{"compound": "MnAl6", "space_group": "Cmcm", "system": "W substituting for Mn, 1 in 4", "method": "DFT (PBEsol)", "substitution energy [eV]": 1.08}
{"compound": "Mn2CoO6", "space_group": "C2/m", "system": "2D slab, 1 layer", "method": "rVV10", "remark": "not the ground state", "energy of formation [eV per atom]": -1.46}
{"compound": "Fr2PtH2", "space_group": "I4/mmm", "system": "(1 0 0) facet, 4.4 Å film", "method": "MS-PBEl", "ionization potential [eV]": 2.17}
{"compound": "PtNiS4", "space_group": "P2/m", "system": "2D slab, 2 layers", "method": "rMS-RPBEl", "electron affinity [eV]": 5.30}
{"compound": "ordered CuS0.5Te0.5", "space_group": "I-42d", "method": "DFT (PBEsol)", "volume [Å³ per atom]": 20.2}
{"compound": "V2Al3", "space_group": "P4/m", "system": "(1 0 0) facet, 9.0 Å film", "method": "DFT (PBEsol)", "surface energy [J/m²]": 2.22}
{"compound": "MgSeO4", "space_group": "I-4", "system": "(1 0 0) facet, 8.1 Å film", "method": "vdW-DF3-opt1", "electron affinity [eV]": 5.02}
{"compound": "Nb3S4", "space_group": "P63/m", "system": "nitrogen at the sulfur position (NS) (6-fold site), 1 in 16", "method": "PET-OMat-S (machine-learned potential)", "substitution energy [eV]": 1.30}
{"compound": "Pd4Cu3Ga", "space_group": "I4/mmm", "system": "neutral carbon at an interstitial site (C_{i}), 32-atom cell, from the pure elements", "method": "r2SCAN meta-GGA", "defect formation energy [eV]": 3.18}
{"compound": "Y3MnAlPS6", "space_group": "P1", "system": "close pair", "method": "MACE-MPA-0 (machine-learned potential)", "remark": "not the ground state", "interaction energy of the pair (negative for attraction) [eV]": 0.669}
{"compound": "InSb2S4F", "space_group": "C2/m", "method": "r2SCAN+D3(BJ)", "mean distance from F to its 2 nearest neighbours [Å]": 2.261}
{"compound": "Bi3SbS6", "system": "slab model of the (110) surface, about 8 Å thick (on the ordered crystal's own axes), with O for the outermost S", "method": "HSE06 hybrid DFT", "computed band gap [eV]": 1.78}